crystal	case	theory	mean outward shift of the defect site's first shell of neighbours [Å]	largest shift of a host atom [Å]
half-Heusler NiScSb	neutral Sc monovacancy, supercell of 24 atoms	DFT (r2SCAN)	0.018	0.046